We ran HSE06 on r2SCAN geometries on a Ga atom (bonded to 4 O at 1.82 to 1.90 Å) in a-In–Ga–Zn–O with cation ratio In:Ga:Zn = 2:1:1 (quenched, defect-free, sample ID 5) (remark: such values missed their lab check; a learned potential made the glass) and found that its ⁷¹Ga quadrupole coupling C_Q (eQV_zz/h) is 20.7 MHz.